Simulation summary

Task: estimate the PBEsol result for CsRbZrF6 (P-3m1) (P-3m1 order with 100% unlike pairs).
Answer: energy relative to the P3m1 order 0.102 meV/atom

Task: estimate the PET-MAD-S 1.6 (machine-learned potential) result for HfZrN2 (P-3m1) (P-3m1 order with 25% unlike pairs).
Answer: energy relative to the P3m1 order 2.666 meV/atom

Q: What does PET-OMat-S (machine-learned potential) give for HfTaNbC3 (P-3m1) (P-3m1 order with 0% unlike pairs)?
A: The energy relative to the P3m1 order is 12.27 meV/atom.

Task: estimate the PBE+D3(BJ) result for W2SSe3 (P-3m1).
Answer: energy relative to the P3m1 order 1.133 meV/atom